Computed values

Mg3Pd4In2 in P-3m1
functional: HSE06
calculated bandgap: 0.00 eV

Fe2Rh5Si in Pbam
functional: SOGGA
calculated bandgap: 0.00 eV

RuNiF6 in R-3
functional: PBEsol
calculated bandgap: 0.00 eV

CoPtAgCu in Pmm2
functional: HSE12s
calculated bandgap: 0.00 eV

HfSn5N8 in R-3m
functional: GLLB-SC
calculated bandgap: 1.73 eV

K2ZnGeSe4 in P4/nbm, on the lattice of Rb2ZnGeSe4
functional: AK13
calculated bandgap: 2.40 eV

NdNi4Sn in Cmmm
functional: PBEsol+DMFT
remark: 4f levels left out
calculated bandgap: 0.00 eV

Cu2Cr3TaS8 in R-3m, magnetic ordering: UUD
functional: HISS
remark: doubtful
calculated bandgap: 0.39 eV

MgB4 in Pnma, +2.4% biaxial strain in the (001) plane
functional: MS-PBEl
calculated bandgap: 0.26 eV

PdPt3Se8 in R-3
functional: r²SCAN+SOC
calculated bandgap: 0.00 eV

AgAuSrO2 in C2/c
functional: HSE06
calculated bandgap: 2.74 eV

cubic Hf3N4 in I-43d, +1.5% biaxial strain in the (110) plane
functional: DD-r²SCANH+SOC
calculated bandgap: 1.83 eV
experiment: unstrained Hf3N4 (cubic (c-Hf3N4), I-43d): band gap 1.8 eV

MgRuGa in Amm2
functional: HISS
calculated bandgap: 0.00 eV

In3Al2BP6 in P3m1, at 6 GPa
functional: HSE06
calculated bandgap: 0.64 eV

Fe3B in Pnma, -1% biaxial strain in the (010) plane
functional: HISS
calculated bandgap: 0.00 eV

Ti4RuFe3 in I4/mmm, -2.25% equibiaxial strain in (001)
functional: r2SCAN
calculated bandgap: 0.00 eV

Sn2Te3 in P1, +1% biaxial strain in the (001) plane
functional: HSE06
calculated bandgap: 0.68 eV

LiO2Cl in P42/ncm
functional: HSE06+D3(BJ)
calculated bandgap: 4.30 eV

Ti3GaC in Pm-3m, -1.5% biaxial strain in the (001) plane
functional: HSE06
calculated bandgap: 0.00 eV

HfZrTi2N4 in R3m
functional: LAK
calculated bandgap: 0.00 eV

CoPtBr6 in C2/m, spins antiparallel between neighbouring (110) planes
functional: B1WC
calculated bandgap: 2.18 eV

RuCu2Al3 in P-3m1
functional: PBEsol+DMFT
calculated bandgap: 0.00 eV

Ir2Ga5 in C2/c, -3% uniaxial strain along [010]
functional: HSE06
calculated bandgap: 0.00 eV

LiHfNO in Pmmn
functional: PBE0-1/3
calculated bandgap: 4.56 eV